| compound | space group | system | experiment | method | remark | result |
|---|---|---|---|---|---|---|
| CaAlSiN₃ (calcium aluminum silicon nitride) | Cc | - | CaAlSiN3 (Cmc21): density 3.26 g/cm³ (Eu2+-activated phosphor) | r²SCAN | - | density ρ 3.25 g/cm³; energy relative to the most stable decomposition products -27 meV/atom; E_coh per atom 5.65 eV per atom |
| Cu Σ5(310) STGB with Mo–Nb co-segregation | - | - | - | Our DFT code (PBE) | - | ideal work of adhesion 2.96 J/m2; GB segregation energy -1.07 eV per solute; grain-boundary embrittlement energy E_emb -0.389 eV per solute |
| TaC gate on 2.75 nm HfO₂ with a 0.5 nm SiO₂ interfacial layer, 3 N in the oxygen plane and 4 Ru in the plane of contact | - | - | - | VASP (PBE) | - | gate-source threshold voltage 0.560 V; log10(J_G) -8.69 A/cm²; channel sheet density N_s 1.92 10¹²/cm²; effective work function (EWF) 4.77 eV |
| Ho1 Pt2 Si2 | P4/nmm | - | - | r²SCAN | - | V/N 17.0 A^3/atom |
| Ba3Pd2Au2 | Immm | (001) surface | - | r²SCAN | - | γ_surf 0.32 J/m2 |
| Mg3 Pd5 | Pbam | - | - | r²SCAN | - | V/N 15.4 A^3/atom |
| ZnTe with As impurities at 10^16.9 cm⁻³, grown at 600 °C under conditions corresponding to 0.5 on a scale from anion-poor (0) to anion-rich (1) | - | - | - | VASP (PBEsol with hybrid band edges) | in holes, at the solubility limit | log₁₀(doping limit/cm⁻³) 17.93 |
| Y2CuO2Cl3 | P21/m | no spin | - | r²SCAN+rVV10 | - | E_f -2.74 eV per atom |